DFT results

Within r2SCAN+U+rVV10, CoF5MoO [P1] is found to have a modulus of elasticity in shear of 30 GPa and an elastic modulus of 68 GPa. Within DFT-r2SCAN, AgInCr4S8 [F-43m] is found to have a modulus of elasticity in shear of 35 GPa and an elastic modulus of 92 GPa. MoRh7 [P-6m2] was studied in DFT-r2SCAN, where its modulus of elasticity in shear equals 132 GPa and its elastic modulus equals 343 GPa. BiMoNb5Sb [Pmm2] was studied in DFT-r2SCAN, where its modulus of elasticity in shear equals 88 GPa and its elastic modulus equals 228 GPa. NiAs-type BiRh [P63/mmc] was studied in r2SCAN+rVV10, where its modulus of elasticity in shear equals 48 GPa and its elastic modulus equals 128 GPa. AlFe3O6 [Pna21] was studied in r2SCAN+U, where its modulus of elasticity in shear equals 72 GPa and its elastic modulus equals 193 GPa. Within r2SCAN+U, FeInMoO6 [P21] is found to have a modulus of elasticity in shear of 42 GPa and an elastic modulus of 109 GPa. Within DFT-r2SCAN, Fe8Ni [P63/mmc] is found to have a modulus of elasticity in shear of 60 GPa and an elastic modulus of 161 GPa.